Simulation summary

r2SCAN + spin-orbit coupling gives CB electrons in monoclinic LiBa2AlS4 (P2_1/m, no. 11) a thermopower at 600 K for a doping level of 1e+18 cm⁻³ of -503 μV K⁻¹, a thermopower at 600 K for a doping level of 1e+19 cm⁻³ of -308 μV K⁻¹ and a thermopower at 600 K for a doping level of 1e+20 cm⁻³ of -131 μV K⁻¹.
HSE06 + spin-orbit coupling predicts that mobile holes (h⁺) in orthorhombic TlIn3F10 (Pmma, no. 51) has a thermopower at 600 K for a doping level of 1e+18 cm⁻³ of 762 μV K⁻¹, a thermopower at 600 K for a doping level of 1e+19 cm⁻³ of 564 μV K⁻¹, a thermopower at 600 K for a doping level of 1e+20 cm⁻³ of 365 μV K⁻¹ and a thermopower at 600 K for a doping level of 1e+21 cm⁻³ of 166 μV K⁻¹.
r2SCAN + spin-orbit coupling gives CB electrons in orthorhombic La3BO3N2 (Pnma, no. 62) a thermopower at 600 K for a doping level of 1e+18 cm⁻³ of -534 μV K⁻¹, a thermopower at 600 K for a doping level of 1e+19 cm⁻³ of -337 μV K⁻¹, a thermopower at 600 K for a doping level of 1e+20 cm⁻³ of -155 μV K⁻¹ and a thermopower at 600 K for a doping level of 1e+21 cm⁻³ of -34 μV K⁻¹.
r2SCAN + spin-orbit coupling gives holes in LuN (Fm-3m) (remark: The undoped crystal's own electrons and holes change the coefficient by 10 μV/K or more up to 10¹⁹ per cm³ at 300 K, up to 10²⁰ at 600 K and up to 10²⁰ at 900 K, and the second set's often at heavier doping and lower temperature too. Those values, of which some even have their sign reversed, hang on the gap, and on giving electrons and holes the same relaxation time. r2SCAN usually makes a gap too narrow) a thermopower at 600 K for a doping level of 1e+18 cm⁻³ of -99 μV K⁻¹, a thermopower at 600 K for a doping level of 1e+19 cm⁻³ of 20 μV K⁻¹, a thermopower at 600 K for a doping level of 1e+20 cm⁻³ of 194 μV K⁻¹ and a thermopower at 600 K for a doping level of 1e+21 cm⁻³ of 70 μV K⁻¹.